Compound & Space group & Method & Remark & Result \\
\hline
C$_{4}$O$_{6}$ & P2$_{1}$/c, no. 14 & HSE06+D3(BJ) & - & theoretical minimum direct band gap 4.902 eV; median optical excitation energy 11.63 eV \\
In2ZnTe2 & P21/m & PET-OMAD-S (machine-learned potential) & without LO-TO splitting & top zone-centre optical mode 173 1/cm \\
Cr$_{2}$TaWN$_{4}$ (chromium tantalum tungsten nitride) & P3m1, no. 156 & PET-OMat-S (machine-learned potential) & - & volume 11.5 Å^3/atom \\
CoWSb2 & P63/mmc & HSE & - & Hill-averaged shear modulus G$_{H}$ 82.28 GPa; VRH Young's modulus 211.0 GPa; single-crystal elastic constant C11 229.3 GPa; single-crystal elastic constant C12 108.3 GPa; single-crystal elastic constant C13 130.7 GPa; single-crystal elastic constant C33 263.9 GPa \\
CaY$_{2}$Au$_{2}$AgIn$_{3}$ & Amm2, no. 38 & GGA-PBEsol & - & near-Fermi-level density of states (DOS, window half-width ≈ 0.4 eV) 0.461 states/eV per atom \\
MgGa$_{2}$SnN$_{4}$ (magnesium gallium tin nitride) & Pmm2, no. 25 & SevenNet-l3i5 (machine-learned potential) & - & ΔE$_{f}$ -0.38 eV/atom \\
CsRbHg4As2 & Pmm2 & SG4 & - & volume 32.1 Å^3/atom \\
W$_{3}$MoO$_{12}$ (tungsten molybdenum oxide) & Pmmm, no. 47 & PET-MAD-S 1.6 (machine-learned potential) & - & lowest ω$_{opt}$(Γ) (< 0 if imaginary) -334.4 1/cm \\